Gd4O4Se4Ti (C2/m) by r2SCAN -> elastic stiffness C44 43.2 GPa, elastic stiffness C55 39.7 GPa, elastic stiffness C66 35.4 GPa, elastic stiffness C15 5.7 GPa, elastic stiffness C25 -2.1 GPa, elastic stiffness C35 13.9 GPa
AsPdY (Pnma) by r2SCAN -> elastic stiffness C44 60.2 GPa, elastic stiffness C55 49.2 GPa, elastic stiffness C66 64.7 GPa
Sc6Ge2TeS3 (C2/m) by r2SCAN -> elastic stiffness C44 74.0 GPa, elastic stiffness C55 49.6 GPa, elastic stiffness C66 49.3 GPa, elastic stiffness C15 10.2 GPa, elastic stiffness C25 -7.7 GPa, elastic stiffness C35 -6.1 GPa
GaNY3 (Cmcm) by r2SCAN -> elastic stiffness C44 59.8 GPa, elastic stiffness C55 61.1 GPa, elastic stiffness C66 61.6 GPa
AgAs4Ca2Pd3 (P-4m2) by r2SCAN -> elastic stiffness C11 119 GPa, elastic stiffness C12 69.7 GPa, elastic stiffness C13 85.3 GPa, elastic stiffness C33 137 GPa, elastic stiffness C44 26.3 GPa, elastic stiffness C66 19.3 GPa
WO2F2 (tungsten difluoride dioxide) (Pmc2_1) by r2SCAN+rVV10 (remark: elastically unstable) -> elastic stiffness C11 14.8 GPa, elastic stiffness C12 1.9 GPa, elastic stiffness C13 2.2 GPa, elastic stiffness C22 124 GPa, elastic stiffness C23 59.0 GPa, elastic stiffness C33 119 GPa
Nd2(C2O4)3·6H2O (P-1) by r2SCAN+rVV10 -> elastic stiffness C24 -3.8 GPa, elastic stiffness C25 -2.1 GPa, elastic stiffness C26 1.8 GPa, elastic stiffness C34 19.1 GPa, elastic stiffness C35 -8.0 GPa, elastic stiffness C36 1.5 GPa
FeLaO6SnSr (Pc) by r2SCAN+U -> elastic stiffness C11 283 GPa, elastic stiffness C12 115 GPa, elastic stiffness C13 130 GPa, elastic stiffness C22 255 GPa, elastic stiffness C23 108 GPa, elastic stiffness C33 268 GPa
B6Ni21Sn2 (Fm-3m) by r2SCAN -> elastic stiffness C11 339 GPa, elastic stiffness C12 184 GPa, elastic stiffness C44 93.6 GPa
Fe2LaPSi (I4mm) by r2SCAN -> elastic stiffness C11 212 GPa, elastic stiffness C12 50.7 GPa, elastic stiffness C13 67.6 GPa, elastic stiffness C33 101 GPa, elastic stiffness C44 91.3 GPa, elastic stiffness C66 79.7 GPa
Au4La3Sn2 (C2/m) by r2SCAN -> elastic stiffness C11 123 GPa, elastic stiffness C12 69.7 GPa, elastic stiffness C13 46.8 GPa, elastic stiffness C22 153 GPa, elastic stiffness C23 67.5 GPa, elastic stiffness C33 110 GPa
Ag2Y3Zn9 (Immm) by r2SCAN -> elastic stiffness C11 162 GPa, elastic stiffness C12 66.6 GPa, elastic stiffness C13 35.5 GPa, elastic stiffness C22 125 GPa, elastic stiffness C23 67.5 GPa, elastic stiffness C33 154 GPa
ordered Sr0.8Ca0.2Se (I4/mmm) by r2SCAN+rVV10 -> elastic stiffness C11 87.6 GPa, elastic stiffness C12 40.1 GPa, elastic stiffness C13 15.5 GPa, elastic stiffness C33 113 GPa, elastic stiffness C44 23.8 GPa, elastic stiffness C66 48.5 GPa
CsO19P5Ti3 (Cm) by r2SCAN -> elastic stiffness C46 5.3 GPa
Rb3PS4 (Pnma) by r2SCAN+rVV10 -> elastic stiffness C44 8.9 GPa, elastic stiffness C55 10.0 GPa, elastic stiffness C66 10.6 GPa
La4PPtTe2 (P2/m) by r2SCAN+rVV10 -> elastic stiffness C46 9.6 GPa
HfIr2Mg (Fm-3m) by r2SCAN -> elastic stiffness C11 328 GPa, elastic stiffness C12 141 GPa, elastic stiffness C44 119 GPa
Fe(SO4)F (P-1) by r2SCAN+U -> elastic stiffness C45 -17.7 GPa, elastic stiffness C46 -7.0 GPa, elastic stiffness C56 6.9 GPa
AuBa2LaO6 (Fm-3m) by r2SCAN -> elastic stiffness C11 262 GPa, elastic stiffness C12 64.6 GPa, elastic stiffness C44 36.9 GPa
AgCrS4Zr (Imma) by r2SCAN -> elastic stiffness C11 114 GPa, elastic stiffness C12 51.7 GPa, elastic stiffness C13 63.4 GPa, elastic stiffness C22 143 GPa, elastic stiffness C23 67.8 GPa, elastic stiffness C33 96.3 GPa
tetragonal spinel lithium zinc niobate by r2SCAN -> elastic stiffness C11 213 GPa, elastic stiffness C12 66.0 GPa, elastic stiffness C13 101 GPa, elastic stiffness C33 164 GPa, elastic stiffness C44 73.9 GPa, elastic stiffness C66 29.7 GPa
M'-YTaO4 (P2/c) by r2SCAN -> elastic stiffness C44 64.4 GPa, elastic stiffness C55 76.9 GPa, elastic stiffness C66 74.1 GPa, elastic stiffness C15 18.0 GPa, elastic stiffness C25 -9.7 GPa, elastic stiffness C35 13.1 GPa
AsNiTi2 (P2_1/m) by r2SCAN -> elastic stiffness C46 10.1 GPa
Pd8SnBi2 (C2/m) by r2SCAN -> elastic stiffness C11 142 GPa, elastic stiffness C12 112 GPa, elastic stiffness C13 105 GPa, elastic stiffness C22 158 GPa, elastic stiffness C23 128 GPa, elastic stiffness C33 207 GPa
Mg5RhY (Cmcm) by r2SCAN -> elastic stiffness C11 77.2 GPa, elastic stiffness C12 49.5 GPa, elastic stiffness C13 46.5 GPa, elastic stiffness C22 86.5 GPa, elastic stiffness C23 31.2 GPa, elastic stiffness C33 72.9 GPa
F6RhTi (P-1) by r2SCAN+U -> elastic stiffness C44 35.6 GPa, elastic stiffness C55 43.2 GPa, elastic stiffness C66 26.5 GPa, elastic stiffness C14 19.1 GPa, elastic stiffness C15 -9.1 GPa, elastic stiffness C16 3.5 GPa
Sc3Te4 (C2/m) by r2SCAN+rVV10 -> elastic stiffness C46 6.4 GPa
Ca2P3Pd3 (Immm) by r2SCAN -> elastic stiffness C11 150 GPa, elastic stiffness C12 64.0 GPa, elastic stiffness C13 67.7 GPa, elastic stiffness C22 186 GPa, elastic stiffness C23 95.5 GPa, elastic stiffness C33 206 GPa
antiperovskite BPbSc3 by r2SCAN -> elastic stiffness C11 197 GPa, elastic stiffness C12 27.9 GPa, elastic stiffness C44 64.9 GPa
Cu5Na2O14Si4 (P-1) by r2SCAN -> elastic stiffness C11 138 GPa, elastic stiffness C12 60.0 GPa, elastic stiffness C13 69.2 GPa, elastic stiffness C22 119 GPa, elastic stiffness C23 69.5 GPa, elastic stiffness C33 225 GPa
FeGd3O6 (Cmc2_1) by r2SCAN+U -> elastic stiffness C44 52.4 GPa, elastic stiffness C55 47.1 GPa, elastic stiffness C66 47.1 GPa
Y5Cu4Au (P4/mmm) by r2SCAN -> elastic stiffness C11 127 GPa, elastic stiffness C12 52.7 GPa, elastic stiffness C13 53.5 GPa, elastic stiffness C33 128 GPa, elastic stiffness C44 36.7 GPa, elastic stiffness C66 36.8 GPa